clean Co(0001) single-crystal surface, ordered monolayer of the alcohol C4H10O (R-OH → RO* + ½ H2, R = butyl), 3.81 molecules per square nanometre, with 1 in the computational cell by BEEF-vdW on rev-vdW-DF2 geometries (remark: not checked against measurements; uncertain by about 0.2 μB) -> adsorption-induced change in the spin magnetic moment of the ferromagnetic slab 0.1 μB per molecule
polar orthorhombic Hf0.5Zr0.5O2 (space group Pca2₁), (011) thin film under -3% biaxial strain, one quasirandom Hf16Zr16O64 supercell by LDA (remark: not checked against measurements) -> mean strain-clamped static permittivity, electronic plus ionic 22.3, out-of-plane static dielectric constant at fixed strain 23.7, mean optical dielectric constant 5.35, long-axis (a) static dielectric constant, strain-clamped 18.6, constant-strain static dielectric constant, b-axis component 24.4, clamped static relative permittivity along the polar axis c 24.0
β-N4Si3 (P63/m), complex formed by titanium incorporated on the silicon sublattice and the hydrogen interstitial, charge -2, Cs symmetry, local vibrational mode: the 4th highest of 7, mostly of atoms other than the defect's H by r²SCAN -> harmonic frequency ω 1253 cm-1
the gas-phase reaction MoOCl4 + SiF(OH)(OSiH3)2 → MoO(OSiF(OSiH3)2)Cl3 + HCl, second reactant: a molecular model of a silanol beside a fluoride; surface modeled: silica by ωB97M-V//ωB97X-D3(BJ) (remark: not checked against measurements) -> ΔrH(298 K) -27.0 kJ/mol, Gibbs free energy of reaction at 100 °C and 1 bar -3.9 kJ/mol, Gibbs free energy of reaction at 200 °C and 1 bar 2.2 kJ/mol, Gibbs free energy of reaction at 300 °C and 1 bar 8.3 kJ/mol, Gibbs free energy of reaction at 400 °C and 1 bar 14.3 kJ/mol
α-quartz O2Si (P3221), complex formed by carbon incorporated on the oxygen sublattice and germanium incorporated on the silicon sublattice, charge -1, spin 1/2, about C1 symmetry, nucleus: C with 1 Si at 1.76 Å and 1 Ge at 1.82 Å, part of the defect and with the most spin by PBEsol on HSE06 geometries -> isotropic ¹³C hyperfine coupling constant 51.0 MHz, ¹³C anisotropic hyperfine parameter b (A∥ = a + 2b) 63.5 MHz, atomic spin population (Voronoi partitioning) 0.792 electrons
perovskite polymorph of NaTaO3, epitaxial (001) film, in-plane biaxial strain of -2%, orthorhombic Pnma, pseudocubic cell with a ≤ b by PBEsol on r2SCAN+rVV10 geometries (remark: this method missed its lab check) -> optical relative permittivity parallel to a 5.28, ε^∞_bb 5.28, ε∞ (E ∥ c) 5.31
electron-impact ion-pair formation from gas-phase SiHClI giving SiClI⁺ and H⁻ by PBE0-D3(BJ)//ωB97X-D3(BJ) (remark: not checked against measurements) -> thermochemical onset at 0 K 10.49 eV
Pca2_1 Hf0.5Zr0.5O2:(La,Y) with 3.12% La and 3.12% Y on the cation sublattice and 1.56% charge-compensating V_O on the O sublattice, zero external stress, single Hf15Zr15LaYO63 SQS cell, concerted ferroelectric switching by O migration across the cation layers via Pbcm by HSE06 on r2SCAN+rVV10 geometries -> calculated Eg (at the transition state) 4.90 eV